Calculated properties

orthorhombic KBeF$_{3}$ (space group P2$_{1}$2$_{1}$2$_{1}$, no. 19) by DFT-r2SCAN => per-axis rms displacement of K atoms from equilibrium at 298 K 0.154 Å, per-axis rms displacement of Be atoms from equilibrium at 298 K 0.127 Å, per-axis rms displacement of F atoms from equilibrium at 298 K 0.163 Å
cubic Bi$_{12}$TiO$_{20}$ (space group I23, no. 197) by DFT-r2SCAN => per-axis rms displacement of Bi atoms from equilibrium at 298 K 0.097 Å, per-axis rms displacement of Ti atoms from equilibrium at 298 K 0.085 Å, per-axis rms displacement of O atoms from equilibrium at 298 K 0.113 Å